First-principles data

tetragonal Sc2PdAl in P4/mmm by r²SCAN => energy of formation -0.70 eV/atom
orthorhombic YPdAl3 in Pnma by r²SCAN => elastic constant (C44) 70.3 GPa, elastic constant (C55) 37.6 GPa, elastic constant (C66) 59.1 GPa
Ca2Ni4ZnP3 in P-4m2 by r²SCAN => unscreened plasma energy of free electrons 4.14 eV, least unscreened plasma energy over polarisations 3.44 eV, lowest plasmon 17.01 eV, plasmonic quality −ε1/ε2 at 633 nm 0.19, sunlight absorbed by an opaque piece 43 %, daylight through a 10 nm film 36 %
tetragonal CaMnCoSi2 in I-4m2 by r²SCAN => quadrupole coupling size (Mn) 6.92 MHz, highest NQR line (Mn) 2.08 MHz, field gradient Vzz (Co) -1.99 ×10²¹ V/m², field gradient's asymmetry (Co) 0.00, quadrupole coupling size (Co) 20.2 MHz, highest NQR line (Co) 4.33 MHz
NaVOF4·H2O in Pna21 by r²SCAN => elastic constant (C11) 39.2 GPa, elastic constant (C12) 11.7 GPa, elastic constant (C13) 17.1 GPa, elastic constant (C22) 24.5 GPa, elastic constant (C23) 14.5 GPa, elastic constant (C33) 44.8 GPa
orthorhombic Nb3SiB in Cmcm by r²SCAN => interband ε2 (3 eV) 17, interband ε2 (5 eV) 11
Mg8IrPd2 in Immm by r²SCAN => energy of formation -0.40 eV/atom
tetragonal La2ScZn3Ga4 in P-4m2 by r²SCAN => energy of formation -0.58 eV/atom
cubic CuFeCr4Se4S4 in F-43m by r²SCAN => field gradient Vzz (Se) 3.42 ×10²¹ V/m², field gradient's asymmetry (Se) 0.00, field gradient Vzz (S) 1.39 ×10²¹ V/m², field gradient's asymmetry (S) 0.00, quadrupole coupling size (S) 2.33 MHz, highest NQR line (S) 1.16 MHz
Cs3RbF4 in I4/mmm by r²SCAN => energy above hull 8 meV/atom, cohesive energy 3.64 eV/atom, density 4.46 g/cm³
orthorhombic Al5P3Se3 in Pmm2 by r²SCAN => mean Bader charge (Al) 2.20 e, mean Bader charge (P) -2.19 e, mean Bader charge (Se) -1.47 e
C34H22F4 in P-1 by r²SCAN+rVV10 => electron mass (at 17° from c) 0.93 m_e, electron mass (at 25° from [1−10]) 1.4 m_e, electron mass (at 4° from [110]) 7.0 m_e
rhombohedral EuPaP2 in R-3m by r²SCAN => volume 24.1 Å³/atom
orthorhombic BaI2 by r²SCAN+rVV10 => elastic constant (C44) 7.8 GPa, elastic constant (C55) 9.2 GPa, elastic constant (C66) 16.6 GPa
Ca2MoF8 in C2/m by r²SCAN+U => elastic constant (C11) 74.9 GPa, elastic constant (C12) 33.2 GPa, elastic constant (C13) 30.6 GPa, elastic constant (C22) 145 GPa, elastic constant (C23) 16.1 GPa, elastic constant (C33) 43.3 GPa
tetragonal Ti2MnIr2AuAl2 in P-4m2 by r²SCAN => states at the Fermi level 0.30 per eV per atom
Sc4Ag3Zn in P4/mmm by r²SCAN => wavelength (dip in reflectance) 540 nm, reflectance (dip in reflectance) 36 %
orthorhombic K2LiAlP2 in Ibam by r²SCAN => electron mass (along c) 0.45 m_e, electron mass (along b) 0.67 m_e, electron mass (along a) 0.70 m_e
cubic AgMnCr4S8 in F-43m by r²SCAN => magnetisation 0.72 T, spin polarisation at Fermi level 100 %
triclinic CaVP2O7 in P-1 by r²SCAN+U shifted to the HSE06 gap => refractive index at 589 nm (at 17° from a) 1.70, refractive index at 589 nm (nearly perpendicular to the ab plane) 1.71, refractive index at 589 nm (at 8° from b) 1.72
LaYTeO6 in P-31c by HSE06 => computed band gap 5.17 eV
Nb3V3Sb2 in Pmm2 by r²SCAN (remark: metallic, and in good metals electrons carry most of the heat) => bulk over shear modulus 2.18, longitudinal sound speed 5.87 km/s, transverse sound speed 3.14 km/s, mean sound speed 3.50 km/s, Debye temperature 408 K, minimum lattice thermal conductivity 1.0 W/(m K)
cubic ScPuF6 in Fm-3m by r²SCAN+U => field gradient Vzz (Sc) -0.55 ×10²¹ V/m², field gradient's asymmetry (Sc) 0.00, quadrupole coupling size (Sc) 2.93 MHz, highest NQR line (Sc) 0.627 MHz, field gradient Vzz (F) 5.17 ×10²¹ V/m², field gradient's asymmetry (F) 0.03
monoclinic Ni2Se3O8 in C2/c by r²SCAN+U => nearest neighbours (Se–O) 1.67 Å, nearest neighbours (Ni–O) 2.02 Å